* diffusion of the pair of substitutional Sb and a vacancy on Si sites along the (110) twin boundary in MnP-type NiSi: PBEsol (remark: not checked against measurements) defect segregation energy, E_seg, from the NiSi bulk to the boundary (negative for attraction) -0.94 eV